Calculated properties

formula & space group & method & result \\
\hline
NbV$_{6}$W$_{5}$ & No. 71 & DFT-r2SCAN & unscreened plasma energy of free electrons 6.86 eV; least unscreened plasma energy over polarisations 6.52 eV; lowest plasmon 11.68 eV; sunlight absorbed by an opaque piece 35 %; daylight through a 10 nm film 17 %; width of hyperbolic range 0.00 eV \\
YCd3P3 & P63/mmc & DFT-r2SCAN & mean Bader charge (Y) 1.90 e; mean Bader charge (Cd) 0.62 e; mean Bader charge (P) -1.25 e \\
Pt$_{15}$AlSn$_{4}$ & No. 123 & DFT-r2SCAN & states at Fermi level with spin-orbit coupling 0.39 per eV per atom \\
PdRhF$_{6}$ & No. 14 & DFT-r2SCAN & electrons per atom (filled shells, Pd 4d) 8.0; band centre from the valence band top (filled shells, Pd 4d) -2.93 eV; electrons per atom (filled shells, Rh 4d) 6.9; band centre from the valence band top (filled shells, Rh 4d) -2.43 eV; electrons per atom (filled shells, F 2p) 5.5; band centre from the valence band top (filled shells, F 2p) -4.55 eV \\
CuRuO$_{4}$ & No. 30 & r2SCAN+U & field gradient Vzz (Cu) 13.6 ×10²¹ V/m²; field gradient's asymmetry (Cu) 0.18; quadrupole coupling size (Cu) 72.3 MHz; highest NQR line (Cu) 36.3 MHz; field gradient Vzz (Ru) -13.3 ×10²¹ V/m²; field gradient's asymmetry (Ru) 0.17 \\
C$_{10}$H$_{18}$MnN$_{2}$O$_{8}$ & No. 14 & r2SCAN+rVV10 & distance to the next valence band of its spin 0.00 eV \\
AgCrHfS$_{4}$ & No. 3 & DFT-r2SCAN & Neel temperature 45 K; mean field temperature 106 K; Curie Weiss temperature 77 K; magnon bandwidth 29 meV; fastest magnon speed 3.6 km/s; slowest magnon speed 0.39 km/s \\
Ti$_{3}$AtCl$_{7}$ & No. 8 & DFT-HSE06 & sizes of the largest moments within atomic spheres (Ti) 1.14 μB \\
CuIn4 & I4/mmm & DFT-r2SCAN & width of hyperbolic range 0.00 eV; mean interband ε2 from 800 to 2500 nm 61 \\
PTeS$_{3}$ & No. 14 & r2SCAN+rVV10 shifted to the HSE06 gap & refractive index at 589 nm (perpendicular to the bc plane) 2.99; refractive index at 589 nm (along b) 3.02; refractive index at 589 nm (along c) 3.29 \\
CaPaAsO$_{2}$ & No. 107 & DFT-r2SCAN & quadrupole coupling size (As) 28.3 MHz; highest NQR line (As) 14.1 MHz; field gradient Vzz (O) -2.00 ×10²¹ V/m²; field gradient's asymmetry (O) 0.20; quadrupole coupling size (O) 1.24 MHz; highest NQR line (O) 0.369 MHz \\
Mo$_{2}$CrIr$_{5}$ & No. 38 & DFT-r2SCAN & electrons per atom (filled shells, Mo 4d) 5.2; band centre from the Fermi level (filled shells, Mo 4d) -3.22 eV; electrons per atom (filled shells, Cr 3d) 5.0; band centre from the Fermi level (filled shells, Cr 3d) -2.39 eV; electrons per atom (filled shells, Ir 5d) 7.8; band centre from the Fermi level (filled shells, Ir 5d) -3.83 eV \\
SrMn2AsP & I4mm & DFT-r2SCAN & electrons per atom (filled shells, Mn 3d) 5.6; band centre from the valence band top (filled shells, Mn 3d) -3.12 eV; electrons per atom (filled shells, As 4s) 1.7; band centre from the valence band top (filled shells, As 4s) -11.12 eV; electrons per atom (filled shells, As 4p) 4.5; band centre from the valence band top (filled shells, As 4p) -2.98 eV \\
NaCoPaO$_{4}$ & No. 74 & r2SCAN+U & distance to the next valence band of its spin 0.00 eV \\
Fe$_{2}$VSi & No. 225 & DFT-r2SCAN & largest spin moment within a sphere 1.45 μB \\
C$_{6}$H$_{8}$N$_{2}$O$_{2}$ & No. 14 & r2SCAN+rVV10 & nearest neighbours (C–H) 1.08 Å; nearest neighbours (O–N) 1.29 Å; nearest neighbours (C–N) 1.36 Å \\
CsRbRuO4 & P21/m & r2SCAN shifted to the HSE06 gap & refractive index at long wavelengths 1.85; electronic permittivity 3.41; refractive index at 589 nm 1.91; birefringence at long wavelengths 0.053; birefringence at 589 nm 0.067; onset of direct absorption at 1 per μm 2.77 eV \\
nickel orthotellurate & No. 146 & r2SCAN+U & bulk over shear modulus 2.10; longitudinal sound speed 6.84 km/s; transverse sound speed 3.69 km/s; mean sound speed 4.12 km/s; Debye temperature 561 K; minimum lattice thermal conductivity 1.7 W/(m K) \\
ordered Sr$_{0.5}$Ca$_{0.5}$AuZn & No. 164 & DFT-r2SCAN & absorption of a small sphere in water (400 to 700 nm) 22 μm²/μm³; absorption of a small sphere in water (700 to 1350 nm) 6.9 μm²/μm³ \\
potassium lutetium diphosphate & No. 14 & r2SCAN shifted to the HSE06 gap & refractive index at 589 nm (at 10° from a) 1.57; refractive index at 589 nm (along b) 1.59; refractive index at 589 nm (nearly perpendicular to the ab plane) 1.59 \\
ScPdCuAu & I-4m2 & DFT-r2SCAN & states at the Fermi level per eV per atom of its element (Sc 3d) 0.69; states at the Fermi level per eV per atom of its element (Pd 4d) 0.10; states at the Fermi level per eV per atom of its element (Cu 3d) 0.068; states at the Fermi level per eV per atom of its element (Au 5d) 0.041 \\
ScNi$_{2}$Si$_{3}$ & No. 139 & DFT-r2SCAN & resistivity times mean free path along worst axis 37.0 ×10⁻¹⁶ Ω m²; spin polarisation of current 19 % \\
V$_{2}$Te$_{3}$ & No. 167 & DFT-r2SCAN & field gradient Vzz (V) 1.50 ×10²¹ V/m²; field gradient's asymmetry (V) 0.00; quadrupole coupling size (V) 1.88 MHz; highest NQR line (V) 0.404 MHz; field gradient Vzz (Te) 6.47 ×10²¹ V/m²; field gradient's asymmetry (Te) 0.81 \\
Rb$_{4}$Ca$_{3}$H$_{10}$ & No. 139 & DFT-r2SCAN & formation energy -0.5 eV per atom \\